Calculated properties

Q: What does r2SCAN0 give for yttrium molybdate (R-3c)?
A: The calculated minimum direct band gap is 6.79 eV, the mass density is 3.00 g/cm³ and the energy above the convex hull of competing phases is -16 meV per atom.
In experiments on Y2Mo3O12 (tetragonal, P-421m), the density is 4.79 g/cm³.

Q: What does r2SCAN+U give for the barium zinc nickel oxide Ba4ZnNi2O9 (P321)?
A: The calculated minimum direct band gap is 1.89 eV.

Q: What does DFT-HSE06 give for ordered ZnSe0.2S0.8 (I-4)?
A: The calculated minimum direct band gap is 3.21 eV.

Q: What does DFT-HSE06 give for the platinum hafnium sulfide PtHfS4 (P-3m1)?
A: The calculated minimum direct band gap is 2.15 eV and the bandgap calculated with spin–orbit coupling (SOC) is 1.43 eV.

Q: What does HSE06+D3 give for FO5PW (Cmcm)?
A: The calculated minimum direct band gap is 4.83 eV, the bandgap calculated with spin–orbit coupling (SOC) is 4.58 eV, the mass density is 4.11 g/cm³ and the energy above the convex hull of competing phases is 54 meV per atom.

Task: estimate the DFT-r2SCAN result for Li3Mg2NbO6 (Fddd).
Answer: calculated minimum direct band gap 4.19 eV and bandgap calculated with spin–orbit coupling (SOC) 4.18 eV

Q: What does DFT-HSE06 give for O6SbTaZn (P42nm)?
A: The calculated minimum direct band gap is 4.37 eV, the mass density is 7.48 g/cm³ and the energy above the convex hull of competing phases is 12 meV per atom.

Task: estimate the DFT-HSE06 result for Zn5Te4Se (P21).
Answer: calculated minimum direct band gap 2.25 eV

Q: What does DFT-HSE06 give for the potassium copper niobium selenide KCu2NbSe4 (Ama2)?
A: The calculated minimum direct band gap is 2.25 eV and the bandgap calculated with spin–orbit coupling (SOC) is 2.22 eV.

Task: estimate the DFT-HSE06 result for cadmium(II) telluride (Pbca).
Answer: calculated minimum direct band gap 1.67 eV
Measurements on CdTe (cubic, F-43m) find a band gap of 1.45 eV.

Task: estimate the HSEsol result for ordered In1.5Al0.5F3 (Immm).
Answer: calculated minimum direct band gap 3.87 eV, mass density 4.59 g/cm³ and energy above the convex hull of competing phases 128 meV per atom

Task: estimate the HSEsol result for As2O9Sr5 (P21).
Answer: calculated minimum direct band gap 4.21 eV, mass density 4.59 g/cm³ and energy above the convex hull of competing phases 53 meV per atom

Q: What does r2SCAN+rVV10 give for InLuMg2O10P2 (P21/c)?
A: The calculated minimum direct band gap is 4.35 eV.

Q: What does DFT-HSE06 give for Al14O32Sr12Te (I-4)?
A: The calculated minimum direct band gap is 2.55 eV and the bandgap calculated with spin–orbit coupling (SOC) is 2.35 eV.

Task: estimate the DFT-HSE06 result for the silver beryllium gallium oxide Ag2BeGa2O5 (R3m).
Answer: calculated minimum direct band gap 3.76 eV and bandgap calculated with spin–orbit coupling (SOC) 2.37 eV

Q: What does DFT-HSE06 give for orthorhombic perovskite calcium zirconium trioxide?
A: The calculated minimum direct band gap is 5.64 eV and the bandgap calculated with spin–orbit coupling (SOC) is 5.63 eV.

Task: estimate the DFT-HSE06 result for Br2O2Sn3 (Cmcm).
Answer: calculated minimum direct band gap 2.32 eV and bandgap calculated with spin–orbit coupling (SOC) 2.31 eV

Q: What does DFT-HSE06 give for scandium pyrosilicate (P41212)?
A: The calculated minimum direct band gap is 6.59 eV.

Task: estimate the DFT-r2SCAN result for the strontium mercury oxide SrHgO2 (R-3m).
Answer: calculated minimum direct band gap 3.30 eV

Q: What does DFT-HSE06 give for the yttrium bismuth oxide Y3Bi13O24 (R3)?
A: The calculated minimum direct band gap is 3.56 eV.

Q: What does DFT-HSE06 give for H3NO7P2Si (P3)?
A: The calculated minimum direct band gap is 7.91 eV.

Task: estimate the DFT-HSE06 result for Nb2O5 (C2/c).
Answer: calculated minimum direct band gap 4.04 eV
Experiment gives Nb2O5 (orthorhombic, Pbam) a band gap of 3.5 eV.

Q: What does DFT-HSE06 give for silver(I) selenate (Fddd)?
A: The calculated minimum direct band gap is 2.52 eV, the bandgap calculated with spin–orbit coupling (SOC) is 2.36 eV, the mass density is 5.56 g/cm³ and the energy above the convex hull of competing phases is -67 meV per atom.

Q: What does DFT-HSE06 give for Ag2CdS3SiTe (Cm)?
A: The calculated minimum direct band gap is 1.72 eV and the bandgap calculated with spin–orbit coupling (SOC) is 1.50 eV.